First-principles data

bare amorphous InGaZnO4, surface Zn atom (bonded to 3 O, and to N of the adsorbate; 1.6 Å below the adsorbate-free surface's top heavy atom) beside intact adsorbed HNMe2, coverage 0.86 per nm²; r²SCAN ΔSCF on r²SCAN+rVV10 geometries (remark: its lab check passed, but had no case like this; one small patch, and a learned potential made the glass; its calibration, in a metal, may not carry over); core-level Zn 2p3/2 binding energy (from the vacuum level of the adsorbate-free surface, calibrated to one measured line) 1027.33 eV
hydroxylated wurtzite ZnO(0001) (5.6 bridging OH/nm²), surface Zn atom (bonded to 4 O, and to O of the adsorbate; 1.1 Å below the adsorbate-free surface's top heavy atom) beside the adsorbed product of the step OH* + CF3COOH → O2CCF3* + H2O, surface concentration Γ = 0.92 nm⁻²; PBEsol ΔSCF on r²SCAN+rVV10 geometries (remark: its lab check passed, but had no case like this; the slab has an unscreened polarization field; the slab's own field lowers the top's lines by roughly 0.2 eV against the substrate's; its calibration, in a metal, may not carry over; the product may have lower forms); core-level Zn 2p3/2 binding energy (from the vacuum level of the adsorbate-free surface, calibrated to one measured line) 1024.46 eV